Formula & Symmetry & System & Theory & Result \\
\hline
Hg$_4$SeTe$_3$ & R3m, no. 160 & -1.5% biaxial strain in the (0001) plane & MACE-MPA-0 (machine-learned potential) & elastic strain energy 3.680 meV/atom; avg. in-plane stress (+ = tension) -1.115 GPa \\
Co$_6$Cu & R$\bar{3}$m, no. 166 & +1% biaxial strain in the (0001) plane & CHGNet 0.3.0 (machine-learned potential) & elastic strain energy 1.510 meV/atom; avg. in-plane stress (+ = tension) 2.260 GPa \\
2H-SiC & P6$_3$mc, no. 186 & -1.5% biaxial strain in the (0001) plane & Vashishta (force field) & elastic strain energy 6.775 meV/atom; avg. in-plane stress (+ = tension) -7.300 GPa \\
SnSiC$_2$ & R3m, no. 160 & +2.4% biaxial strain in the (0001) plane & RPBE+D3 & elastic strain energy 17.03 meV/atom; avg. in-plane stress (+ = tension) 8.250 GPa \\
rhombohedral Sb & - & -0.5% biaxial strain in the (0001) plane & DFT-PBEsol & elastic strain energy 0.483 meV/atom; avg. in-plane stress (+ = tension) -0.514 GPa \\
Al$_3$InAs$_4$ & P$\bar{4}$3m, no. 215 & +1% uniaxial strain along [110] & DFT-r2SCAN & elastic strain energy 0.791 meV/atom; σ$_{uniaxial}$ (tensile > 0) 1.048 GPa \\
PbSnSTe & Pmmn & +1.2% uniaxial strain along [001] & DFT-PBE & elastic strain energy 0.621 meV/atom; σ$_{uniaxial}$ (tensile > 0) 0.572 GPa \\
LaLuO$_3$ & P3m1, no. 156 & +0.8% uniaxial strain along [0001] & DFT-PBE & elastic strain energy 0.253 meV/atom; σ$_{uniaxial}$ (tensile > 0) 0.852 GPa \\
PbAs$_2$S$_4$ & Pnma, no. 62 & -0.75% biaxial strain in the (010) plane & DFT-PBE & elastic strain energy 0.416 meV/atom; avg. in-plane stress (+ = tension) -0.280 GPa \\
CaF2-type CoSi$_2$ & - & +2% biaxial strain in the (001) plane & GFN1-xTB (tight binding) & elastic strain energy 5.151 meV/atom; avg. in-plane stress (+ = tension) 3.211 GPa \\
Y$_2$TaNbO$_8$ & C2, no. 5 & +1.5% uniaxial strain along [010] & MACE-MPA-0 (machine-learned potential) & elastic strain energy 1.420 meV/atom; σ$_{uniaxial}$ (tensile > 0) 2.348 GPa \\
Mn$_2$FePtZn$_4$ & Pmmm, no. 47 & +2% uniaxial strain along [100], other dimensions held & PET-OMat-S (machine-learned potential) & elastic strain energy 3.367 meV/atom; σ$_{uniaxial}$ (tensile > 0) 3.727 GPa \\